Calculated properties

| formula | symmetry | functional | bulk elastic modulus [GPa] |
|---|---|---|---|
| Sr3LuScO6 | R-3c | r²SCAN | 105 |